Computed values

Calculations on cubic CsFeO2 with HSE06 hybrid DFT yield a computed Eg of 4.98 eV.